DFT results

Compound	Symmetry	Functional	Remark	Energy of mixing from W2VSnS8 and Mo2VSnS8 in the Imm2 structure [meV/atom]
monoclinic MoS8SnVW	No. 8	DFT-r2SCAN	doubtful: it includes the strain energy of another functional's geometry	-1.621